First-principles data

- the gas-phase dissociation RhMe(CO)3⁺ → RhMe(CO)2 + CO⁺: ωB97M-V//ωB97X-D3(BJ) (remark: not checked against measurements) dissociation energy at 0 K 7.56 eV
- gas-phase dissociation PdCl2(PMe3)⁺ → PdCl(PMe3)⁺ + Cl: ωB97M-V//ωB97X-D3(BJ) (remark: not checked against measurements) dissociation energy at 0 K 1.77 eV
- gas-phase dissociation Co(EtCp)2⁺ → Co(EtCp)⁺ + EtCp: ωB97M-V//ωB97X-D3(BJ) (remark: not checked against measurements; the double hybrid and the other functionals disagree) dissociation energy at 0 K 4.85 eV
- gas-phase dissociation C2F5CN⁺ (much stretched) → CF2CF2CN + F⁺, parent molecule: pentafluoropropionitrile: ωB97M-V//ωB97X-D3(BJ) (remark: not checked against measurements; DFT may falsely share the charge between the ion's pieces) dissociation energy at 0 K 10.52 eV
- bond cleavage in gaseous TiHCl2⁻ yielding TiHCl⁻ and a neutral Cl atom: ωB97M-V//ωB97X-D3(BJ) (remark: not checked against measurements; a ground state's spin is unsure) dissociation energy at 0 K 5.56 eV
- the gas-phase dissociation MoMeCl2⁻ → MoCl2 + CH3⁻: ωB97M-V//ωB97X-D3(BJ) (remark: not checked against measurements) dissociation energy at 0 K 4.52 eV
- [Si(NC4H8)]⁻ → NC4H8 + Si⁻ (gas phase), ligand: pyrrolidino: ωB97M-V//ωB97X-D3(BJ) (remark: not checked against measurements; a ground state's spin is unsure) dissociation energy at 0 K 2.69 eV
- gas-phase reaction TaCl4(OH)⁻ → TaCl4 + OH⁻: ωB97M-V//ωB97X-D3(BJ) (remark: not checked against measurements) dissociation energy at 0 K 5.03 eV
- gas-phase dissociation MoCpCl2⁺ → MoCpCl⁺ + Cl: ωB97M-V//ωB97X-D3(BJ) (remark: not checked against measurements) dissociation energy at 0 K 3.19 eV
- gas-phase dissociation P(SiH3)⁺ (rearranged) → P + SiH3⁺: ωB97M-V//ωB97X-D3(BJ) (remark: not checked against measurements) dissociation energy at 0 K 2.80 eV
- reaction PbS⁺(g) → Pb(g) + S⁺(g): ωB97M-V//ωB97X-D3(BJ) (remark: not checked against measurements; an atom's spin-orbit lowering may be too small) dissociation energy at 0 K 5.41 eV
- gas-phase dissociation BH2(iPr)⁺ → BH(iPr) + H⁺: ωB97M-V//ωB97X-D3(BJ) (remark: not checked against measurements) dissociation energy at 0 K 8.43 eV
- Ni(PH3) + CO⁺ product channel in the gas-phase dissociation of Ni(CO)(PH3)⁺: ωB97M-V//ωB97X-D3(BJ) (remark: not checked against measurements; unsure, as CCSD(T) disagrees; the double hybrid and the other functionals disagree) dissociation energy at 0 K 9.76 eV
- gas-phase dissociation MoCp⁺ → Mo⁺ + Cp: ωB97M-V//ωB97X-D3(BJ) (remark: not checked against measurements) dissociation energy at 0 K 3.54 eV
- the gas-phase dissociation BMeCl2⁺ → BMeCl⁺ + Cl: ωB97M-V//ωB97X-D3(BJ) (remark: not checked against measurements) dissociation energy at 0 K 0.93 eV
- gas-phase dissociation Sn(NMe2)2⁺ → Sn(NMe2) + NMe2⁺: ωB97M-V//ωB97X-D3(BJ) (remark: not checked against measurements; a ground state's spin is unsure; the ion is taken intact, though it has a lower isomer) dissociation energy at 0 K 4.22 eV
- gas-phase reaction MoBr(CO)4⁻ → Mo(CO)4 + Br⁻: ωB97M-V//ωB97X-D3(BJ) (remark: not checked against measurements) dissociation energy at 0 K 2.71 eV
- gas-phase dissociation AlMe(NEt2)⁺ → AlMe + NEt2⁺ (rearranged): ωB97M-V//ωB97X-D3(BJ) (remark: not checked against measurements) dissociation energy at 0 K 1.70 eV
- ZrClBr2⁺ → ZrClBr⁺ + Br (gas phase): ωB97M-V//ωB97X-D3(BJ) (remark: not checked against measurements) dissociation energy at 0 K 3.88 eV
- SnH2I2⁺ → SnHI2⁺ + H (gas phase): ωB97M-V//ωB97X-D3(BJ) (remark: not checked against measurements) dissociation energy at 0 K 1.42 eV
- gas-phase reaction GeOBr2⁻ → GeOBr + Br⁻: ωB97M-V//ωB97X-D3(BJ) (remark: not checked against measurements) dissociation energy at 0 K 2.05 eV
- gas-phase dissociation MoCl4(PMe3)2⁺ → MoCl3(PMe3)2⁺ + Cl: ωB97M-V//ωB97X-D3(BJ) (remark: not checked against measurements) dissociation energy at 0 K 1.84 eV
- gas-phase dissociation CF3CF2CH3⁻ (much stretched) → C2F5 + CH3⁻, parent molecule: 1,1,1,2,2-pentafluoropropane: ωB97M-V//ωB97X-D3(BJ) (remark: not checked against measurements; the ion is at best metastable) dissociation energy at 0 K 3.31 eV
- the gas-phase dissociation GaMe3(OMe2)⁺ → GaMe3 + Me2O⁺: ωB97M-V//ωB97X-D3(BJ) (remark: not checked against measurements) dissociation energy at 0 K 2.48 eV